Computed values

| Compound | System | Functional | Remark | Vertical level above valence band of monoclinic ZrO2 (charge +1 to 0) [eV] | Relaxation energy after the vertical transition (charge +1 to 0) [eV] | Vertical level above valence band of monoclinic ZrO2 (charge 0 to +1) [eV] | Relaxation energy after the vertical transition (charge 0 to +1) [eV] | Mass-weighted displacement ΔQ between the charge states (+1/0) [amu^½ Å] |
|---|---|---|---|---|---|---|---|---|
| O vacancy near the monoclinic-ZrO₂(001)/amorphous-SiO₂ interface | depth 2.6 Å into m-ZrO₂ measured from interface 2, 4 Zr neighbours | hybrid DFT (HSE06) | one site in one model; this method missed its lab check | 4.94 | 0.98 | 2.93 | 1.03 | 3.1 |